We ran DFT (PBEsol) on MgGeN2 (I-42d) (remark: without LO-TO splitting) and found that its ω_max(Γ) is 737 cm-1. When MoW2N3 (R32) is calculated with HSE12s (remark: without LO-TO splitting), the ω_max(Γ) is 542 cm-1. We ran HISS on HgNiRhCd (F4̄3m) (remark: without LO-TO splitting) and found that its ω_max(Γ) is 191 cm-1. We ran DFT (PBEsol) on PdWHf₂ (P4/mmm) (uniaxial strain ε = +1.5% along [110]) (remark: without LO-TO splitting) and found that its ω_max(Γ) is 168 cm-1. We ran DFT (PBEsol) on RuCr₄ (I4/m) (+2% (001) biaxial strain, out-of-plane dimension fixed) (remark: without LO-TO splitting) and found that its ω_max(Γ) is 282 cm-1. When Mg₃NF₃ (Pm3̄m) is calculated with PET-OMAD-S (machine-learned potential) (remark: without LO-TO splitting), the ω_max(Γ) is 591 cm-1. We ran hybrid DFT (HSE06) on CuIr₂Ba (R3m) (biaxial ε∥ = -3.6%, (0001) plane) (remark: without LO-TO splitting) and found that its ω_max(Γ) is 239 cm-1. We ran hybrid DFT (HSE06) on CuIrLa (Imma) (remark: without LO-TO splitting) and found that its ω_max(Γ) is 245 cm-1.